First-principles data

Rb4ZnBi2 (R-3m) by r²SCAN shifted to the HSE06 gap + SOC -> static refractive index n(0) 2.52, ε_∞ 6.37, optical constant n at 589 nm 2.93, zero-frequency electronic birefringence Δn(0) 0.637, birefringence at a wavelength of 589 nm 0.906, photon energy hν at the 1 per micron onset of direct absorption 1.26 eV